With HSE06, we obtain for BaSr2Sb2 (space group P-3m1) (remark: doubtful: two programs disagree under PBEsol) a computed band gap of 1.71 eV.
Calculations on Cr2Ni (space group Fmmm) with r2SCAN yield a density of states within about 0.2 eV of the Fermi level of 0.800 states/eV per atom and a mean Fermi velocity of 3.487 10⁵ m/s.
Calculations on HfZrTi2N4 (space group Pmm2) with PBEsol yield a bulk modulus of 276 GPa.
With r2SCAN+rVV10, we obtain for ordered TlI0.25Cl0.75 (space group Cm) a highest zone-centre vibration of the computed cell of 128.8 cm⁻¹ and an energy of mixing from TlI and TlCl in the Cmcm structure of 31.91 meV/atom.
With r2SCAN, we obtain for BaPdTe (space group F-43m) a formation energy of -1.15 eV/atom.
Calculations on Ag2HgGeTe4 (space group I-42m) (keeping the Ag2HgSnTe4 lattice) with r2SCAN (remark: without LO-TO splitting) yield a highest zone-center phonon frequency of 205 cm-1.
Calculations on Cs2CdCl2Br2 (space group I4/mmm) with r2SCAN yield a mean electron effective mass of 0.48 m_e.
With r2SCAN, we obtain for HfTaIn4 (space group P4/mmm) (+2% biaxial strain in (001), no Poisson relaxation) a lowest optical phonon at the zone centre (negative if imaginary) of 61.78 cm⁻¹.
With r2SCAN, we obtain for Ag2CdGeS4 (space group I-42m) (uniaxial [100] strain of -1%) (remark: without LO-TO splitting) a highest zone-center phonon frequency of 373 cm-1.
With SOGGA, we obtain for Ni4AgSb (space group C2/m) a formation energy of -0.01 eV/atom.
Calculations on ZnCd3SSe2Te (space group Cm) with r2SCAN yield a lowest optical phonon at the zone centre (negative if imaginary) of 32.53 cm⁻¹.
With HSE06, we obtain for Ga4N3As (space group Pmm2) a computed band gap of 0.00 eV.
With r2SCAN, we obtain for RbAgSc2S4 (space group P-6m2) (keeping the RbKSc2S4 lattice) a computed smallest direct gap of 2.425 eV.
Calculations on Cd3SnSe4 (space group I-42m) (uniaxial [100] strain of -1%) with MACE-MPA-0 (machine-learned potential) yield an energy relative to the unstrained cell of 0.126 meV/atom and a uniaxial stress, positive in tension of -0.121 GPa.
With PBEsol, we obtain for AuAlSe2 (space group P42/m) a bulk modulus of 14 GPa.
Calculations on Pt2Pd2Mg (space group Immm) (keeping the Pt2Pd2Zn lattice) with PET-OMat-S (machine-learned potential) yield a lowest optical phonon at the zone centre (negative if imaginary) of 65.91 cm⁻¹.
With optB88-vdW, we obtain for Ba2MgB2S6 (space group C2/m) (remark: doubtful: it includes the strain energy of another functional's geometry) a formation energy of -1.49 eV/atom.
Calculations on Sc2Ni2Sn (space group Cmmm) with PET-OMat-S (machine-learned potential) yield a bulk modulus of 94 GPa.
With r2SCAN+rVV10, we obtain for W2Sn2SSe7 (space group P3m1) a volume of 22.7 Å³/atom.
With PET-MAD-S 1.6 (machine-learned potential), we obtain for TlGaCl3F3 (space group P1) a volume of 18.7 Å³/atom.
Calculations on Cd2Zn5Te7 (space group R3m) with r2SCAN+D3(BJ)-ATM (remark: doubtful: it includes the strain energy of another functional's geometry) yield a formation energy of -0.52 eV/atom.
Calculations on ordered Hf0.5Zr0.5Si (space group Amm2) (keeping the HfZrGa2 lattice) with r2SCAN yield a mean distance to the nearest neighbour of 2.644 Å and a mean distance from the Si site to its 9 nearest neighbours of 2.779 Å.
With r2SCAN, we obtain for Li2SnF6 (lithium hexafluorostannate) (space group P-31m) a volume of 10.6 Å³/atom.
Calculations on La2Fe2O3S2 (space group I4/mmm) with mBEEF yield a formation energy of -2.33 eV/atom.
With HISS, we obtain for δ′-niobium mononitride (space group P63/mmc) a lowest optical phonon at the zone centre (negative if imaginary) of 185.9 cm⁻¹.
With HSE06, we obtain for La2YGa (space group P4/mmm) a volume of 29.4 Å³/atom.
With MACE-MPA-0 (machine-learned potential), we obtain for Rb2CuBr3Cl (space group Amm2) (keeping the Rb2AgBr3Cl lattice) (remark: without LO-TO splitting) a highest zone-center phonon frequency of 254 cm-1.
Calculations on AgIn3As2Te2 (space group P-4m2) with PET-OMAD-S (machine-learned potential) yield a volume of 30.6 Å³/atom.
With HISS, we obtain for PbSi4C (space group Imm2) a volume of 18.8 Å³/atom.
With r2SCAN, we obtain for Rb2MgGeTe4 (space group I-42m) (-0.8% equibiaxial strain in (100)) a lattice constant c of 7.180 Å, a density of 4.551 g/cm³, a mean distance to the nearest neighbour of 2.886 Å, a shortest distance from Mg to its first shell of neighbours of 2.829 Å, a longest distance from Mg to its first shell of neighbours of 2.829 Å and a strain normal to the (100) plane of 0.498 %.
With PBEsol, we obtain for AlSb (aluminum antimonide) a mean lattice thermal conductivity at 300 K of 41.20 W/(m K) and a mean lattice thermal conductivity at 300 K with a single isotope of each element of 42.10 W/(m K). When it is measured, the thermal conductivity is 57 W/(m K) (zincblende, 298 K).
With r2SCAN+D3(BJ), we obtain for Ga2TeS (space group C2/m) a volume of 26.6 Å³/atom.